DFT results

MoO₆Pb₃ (C2/m) (-1% biaxial strain in the (001) plane) was studied in DFT-PBEsol, where its onset of strong absorption (10 per μm) equals 1.963 eV, its reflectance at 589 nm equals 36.14 %, its refractive index at 589 nm equals 3.865, its extinction coefficient at 589 nm equals 0.737, its refractive index at 193 nm equals 2.030 and its extinction coefficient at 193 nm equals 1.447.
AsHSr (R3m) (+0.75% biaxial strain in the (0001) plane) was studied in r²SCAN-L, where its onset of strong absorption (10 per μm) equals 2.091 eV, its reflectance at 589 nm equals 30.15 %, its refractive index at 589 nm equals 3.356, its extinction coefficient at 589 nm equals 0.494, its refractive index at 193 nm equals 1.780 and its extinction coefficient at 193 nm equals 1.770.
B₃InN₂P₂ (Pmm2) (+3% biaxial strain in the (010) plane) was studied in mBJ, where its onset of strong absorption (10 per μm) equals 1.246 eV, its reflectance at 589 nm equals 31.91 %, its refractive index at 589 nm equals 2.955, its extinction coefficient at 589 nm equals 1.310, its refractive index at 193 nm equals 2.007 and its extinction coefficient at 193 nm equals 0.809.
Sr3GeO (Pnma) was studied in DFT-PBEsol (remark: doubtful), where its onset of strong absorption (10 per μm) equals 0.693 eV.
BaLi₄Sb₂ (R3̄m) (+6.75% shear strain between [0001] and [11-20]) was studied in GW (G0W0@r²SCAN), where its onset of strong absorption (10 per μm) equals 2.269 eV, its reflectance at 589 nm equals 32.09 %, its refractive index at 589 nm equals 3.610, its extinction coefficient at 589 nm equals 0.111, its refractive index at 193 nm equals 1.124 and its extinction coefficient at 193 nm equals 2.128.
KNbO3 (Pm-3m) (-1% uniaxial strain along [001]) was studied in HISS, where its onset of strong absorption (10 per μm) equals 4.453 eV, its reflectance at 589 nm equals 14.56 %, its refractive index at 589 nm equals 2.234, its extinction coefficient at 589 nm equals 0.000, its refractive index at 193 nm equals 2.378 and its extinction coefficient at 193 nm equals 1.304. Measurements on unstrained KNbO3 (Amm2) find a refractive index of 2.3.
chalcopyrite P₂SnZn (I4̄2d) (-2% biaxial strain in the (001) plane) was studied in DFT-r2SCAN, where its onset of strong absorption (10 per μm) equals 2.165 eV, its reflectance at 589 nm equals 36.70 %, its refractive index at 589 nm equals 4.040, its extinction coefficient at 589 nm equals 0.354, its refractive index at 193 nm equals 1.404 and its extinction coefficient at 193 nm equals 2.572.
Within GW (G0W0@r²SCAN), CdHgSi₂Te₈Tl₄ (P4̄2m) is found to have an onset of strong absorption (10 per μm) of 2.026 eV, a reflectance at 589 nm of 36.08 %, a refractive index at 589 nm of 3.902, a refractive index at 193 nm of 1.497 and an extinction coefficient at 193 nm of 2.268.
Within rSCAN, Ca₂GeS₃ (C2/c) is found to have an onset of strong absorption (10 per μm) of 2.719 eV, a reflectance at 589 nm of 24.55 %, a refractive index at 589 nm of 2.964, an extinction coefficient at 589 nm of 0.000, a refractive index at 193 nm of 1.478 and an extinction coefficient at 193 nm of 1.732.
Within DFT-r2SCAN, Ac₂HfN₂Se₂ (I4/mmm) (on the lattice of Ac2HfN2S2) is found to have an onset of strong absorption (10 per μm) of 2.930 eV, a reflectance at 589 nm of 25.45 %, a refractive index at 589 nm of 3.017, an extinction coefficient at 589 nm of 0.226, a refractive index at 193 nm of 2.662 and an extinction coefficient at 193 nm of 1.936.
MgO₄SnZn (Cm) was studied in DFT-PBEsol, where its onset of strong absorption (10 per μm) equals 3.567 eV, its reflectance at 589 nm equals 12.84 %, its refractive index at 589 nm equals 2.115, its extinction coefficient at 589 nm equals 0.064 and its extinction coefficient at 193 nm equals 0.626.
OSr (P6₃/mmc) (+2% biaxial strain in the (11-20) plane, other dimensions held) was studied in DD-r²SCANH, where its onset of strong absorption (10 per μm) equals 5.851 eV, its reflectance at 589 nm equals 8.371 %, its refractive index at 589 nm equals 1.814, its extinction coefficient at 589 nm equals 0.000, its refractive index at 193 nm equals 2.207 and its extinction coefficient at 193 nm equals 0.305. As measured, unstrained OSr (rock-salt, Fm-3m) has a refractive index of 1.856 (at 656 nm).
Ge₃O₈Sn₅ (I4mm) was studied in revPBE0, where its onset of strong absorption (10 per μm) equals 3.550 eV, its reflectance at 589 nm equals 20.05 %, its refractive index at 589 nm equals 2.622, its extinction coefficient at 589 nm equals 0.014, its refractive index at 193 nm equals 2.144 and its extinction coefficient at 193 nm equals 2.043.
Kr (Fm3̄m) was studied in BEEF-vdW, where its onset of strong absorption (10 per μm) equals 7.700 eV, its reflectance at 589 nm equals 3.177 %, its refractive index at 589 nm equals 1.434, its extinction coefficient at 589 nm equals 0.000, its refractive index at 193 nm equals 1.588 and its extinction coefficient at 193 nm equals 0.000. In experiments on Kr (solid, Fm-3m), the refractive index is 1.367 (at 589 nm, 67 K).
Within DFT-PBEsol, BF₅Pb (Pmn2₁) is found to have an onset of strong absorption (10 per μm) of 5.510 eV, a reflectance at 589 nm of 7.313 %, a refractive index at 589 nm of 1.741, an extinction coefficient at 589 nm of 0.000, a refractive index at 193 nm of 1.989 and an extinction coefficient at 193 nm of 0.475.
Within DFT-r2SCAN, CdHg₃MgSe₅ (Imm2) (at 3 GPa) is found to have an onset of strong absorption (10 per μm) of 2.092 eV, a reflectance at 589 nm of 26.63 %, a refractive index at 589 nm of 3.049, a refractive index at 193 nm of 2.082 and an extinction coefficient at 193 nm of 1.617.
AlCl₆In (C2) was studied in r²SCAN+rVV10, where its onset of strong absorption (10 per μm) equals 4.753 eV, its reflectance at 589 nm equals 9.542 %, its refractive index at 589 nm equals 1.894, its extinction coefficient at 589 nm equals 0.000, its refractive index at 193 nm equals 2.111 and its extinction coefficient at 193 nm equals 0.324.
BiCu₂LaO₂S₂ (Cmm2) was studied in DFT-r2SCAN, where its onset of strong absorption (10 per μm) equals 2.260 eV, its reflectance at 589 nm equals 30.86 %, its refractive index at 589 nm equals 3.493, its extinction coefficient at 589 nm equals 0.145, its refractive index at 193 nm equals 2.688 and its extinction coefficient at 193 nm equals 2.024.
MgTe (F-43m) (-4.5% uniaxial strain along [111]) was studied in DFT-r2SCAN, where its onset of strong absorption (10 per μm) equals 4.065 eV, its reflectance at 589 nm equals 17.57 %, its refractive index at 589 nm equals 2.443, its extinction coefficient at 589 nm equals 0.000, its refractive index at 193 nm equals 2.195 and its extinction coefficient at 193 nm equals 2.138.
Within HSEsol, Ca₃Po₄Sr (Pm3̄m) is found to have an onset of strong absorption (10 per μm) of 3.017 eV, a reflectance at 589 nm of 22.76 %, a refractive index at 589 nm of 2.825, an extinction coefficient at 589 nm of 0.000, a refractive index at 193 nm of 1.847 and an extinction coefficient at 193 nm of 2.362.
Within r²SCAN+rVV10, HfS₂Se₄Zr₂ (P3m1) (+0.75% biaxial strain in the (0001) plane) is found to have an onset of strong absorption (10 per μm) of 1.702 eV, a reflectance at 589 nm of 41.80 %, a refractive index at 589 nm of 3.988, an extinction coefficient at 589 nm of 1.590, a refractive index at 193 nm of 1.814 and an extinction coefficient at 193 nm of 2.099.
Bi₃GaS₃Te₃ (Pm) (-1.2% biaxial strain in the (001) plane) was studied in r²SCAN+rVV10, where its onset of strong absorption (10 per μm) equals 1.764 eV, its reflectance at 589 nm equals 46.81 %, its refractive index at 589 nm equals 4.940, its extinction coefficient at 589 nm equals 1.365, its refractive index at 193 nm equals 0.963 and its extinction coefficient at 193 nm equals 1.614.
Li₃O₄Ta (I4̄3m) was studied in MGGAC, where its onset of strong absorption (10 per μm) equals 5.877 eV, its reflectance at 589 nm equals 10.40 %, its refractive index at 589 nm equals 1.952, its extinction coefficient at 589 nm equals 0.000, its refractive index at 193 nm equals 3.034 and its extinction coefficient at 193 nm equals 0.939.
Within DFT-HSE06, B-type O₃Y₂ is found to have an onset of strong absorption (10 per μm) of 6.491 eV, a reflectance at 589 nm of 10.51 %, a refractive index at 589 nm of 1.960, an extinction coefficient at 589 nm of 0.000, a refractive index at 193 nm of 2.540 and an extinction coefficient at 193 nm of 0.113. Experimentally, it has a refractive index of 1.97 (B-type, at 589 nm, only one index listed).